{"compound": "CoPd3", "space_group": "Pmm2", "method": "DFT (r2SCAN)", "formation energy per atom [eV atom⁻¹]": 0.04}
{"compound": "Zr3Pt", "space_group": "Pm-3n", "method": "DFT (r2SCAN)", "K0 [GPa]": 137}
{"compound": "PbNi(SeO3)2", "space_group": "Cmc2_1", "method": "hybrid DFT (HSE06)", "largest unsigned sphere-projected magnetic moment among nickel sites [μ_B]": 1.72}
{"compound": "CsCuCdS2", "space_group": "Cmme", "method": "r2SCAN+rVV10", "valence-band separation Ev1 − Ev2 [eV]": 0.08}
{"compound": "Ca4MgZnIn2", "space_group": "R-3m", "method": "DFT (r2SCAN)", "interband ε2 at 3 eV": 6.9, "interband ε2 at 5 eV": 2.7}
{"compound": "SrY5In3", "space_group": "P63/mcm", "method": "DFT (r2SCAN)", "μ0M [T]": 0.077, "Fermi-level spin polarization [%]": 58}
{"compound": "V2SeS3", "space_group": "Pm", "method": "r2SCAN+rVV10", "formation energy per atom [eV atom⁻¹]": -0.99}
{"compound": "ZrPd2Pt5", "space_group": "I4/mmm", "method": "DFT (r2SCAN)", "G-modulus [GPa]": 70.1, "E-modulus [GPa]": 191, "Poisson's ratio ν": 0.36, "crystallographic density Dx [g cm⁻³]": 16.9, "incompressibility K [GPa]": 224, "universal anisotropy index (5G_V/GR + KV/KR − 6)": 1.0}